PbSrSc4O8 in No. 162
functional: hybrid DFT (HSE06)
calculated minimum direct band gap: 4.487 eV

K2AgBr7 in I4/mmm
functional: MS1
calculated minimum direct band gap: 1.011 eV

TiPt2Se5Te in Cm
functional: hybrid DFT (HSE06)
calculated minimum direct band gap: 0.727 eV

Ag6AsPSe8 in Pm
functional: MS0
remark: doubtful: the cells may differ in a second way, such as a distortion that only some of them made, so their differences needn't come from the stated change
calculated minimum direct band gap: 0.588 eV

Ga6As3P2Sb in Cm
functional: hybrid DFT (HSE06)
calculated minimum direct band gap: 1.091 eV
median optical transition energy: 3.996 eV

NaTaO2 in No. 194
functional: vdW-DF-C09
calculated minimum direct band gap: 1.448 eV

InGa3Al3As7 in No. 160
functional: hybrid DFT (HSE06)
calculated minimum direct band gap: 1.234 eV

KInP2S7 in No. 5
functional: hybrid DFT (HSE06)
calculated minimum direct band gap: 3.204 eV